Calculated properties

According to PBEsol, a neutral Vac_Ag center in Pd₅AuAg₂ in #55 (32-atom supercell, referenced to the pure elements) has a defect formation enthalpy ΔH_f of 1.6 eV. At the vdW-DF3-opt1 level, the (001) face of CaRhP in #198 (slab thickness = 12.3 Å) (remark: doubtful: it includes the strain energy of another functional's geometry) shows a surface energy σ of 1.5 J m-2. At the r2SCAN+SOC level, a Sc_Ti center in Ti₃Al in #194 (site fraction 1/18) (remark: doubtful: it includes the strain energy of another functional's geometry) shows a substitution energy E_sub of 0.5 eV. According to PBEsol+DMFT, Zn substituting for Fe in FePt5 in P-62m (1 in 6) has a highest long-lived on-site d-electron moment in the paramagnetic (PM) phase of 2.999 μ_B and a largest instantaneous d-electron local moment of 3.124 μ_B. At the optPBE-vdW level, Ti₄TaRu₃Cu₂ in #160 shows a density of states within about 0.2 eV of the Fermi energy of 0.652 states/eV per atom. At the PET-OMat-S (machine-learned potential) level, Ge substituting for Ga in Zr2Pt2GaAl in P-6m2 (1 in 6) shows a substitution energy E_sub of 0.2 eV. At the r2SCAN+D3(BJ) level, a two-dimensional crystal of ZrS₂Br₂ in #12 (thickness of 2 layers) shows an electron affinity χ of 4.6 eV. At the r2SCAN level, Mo₂Ir₃Co₃ in #38 shows a total magnetic moment per atom of 0.5 μB per atom.